When a surface Ru atom (bonded to 6 Al and 4 Ru, and to Sn of the adsorbate; level with the adsorbate-free surface's top heavy atom) beside reacted SnCl4 (split into Cl2Sn (on Ru) and 2 × Cl (on Al and Ru)) on clean (110) surface of RuAl (adsorbed at a surface density of 1.00 × 10¹⁴ per cm²) is calculated with r2SCAN ΔSCF on r2SCAN+rVV10 geometries (remark: its lab check passed, but had no case like this; other products may be lower), the Ru 3d5/2 core-level shift with respect to the substrate line is 0.15 eV, the initial-state contribution to the Ru 3d5/2 core-level shift relative to the substrate peak is 0.13 eV and the core-hole screening contribution to the Ru 3d5/2 BE shift relative to the substrate signal is 0.02 eV.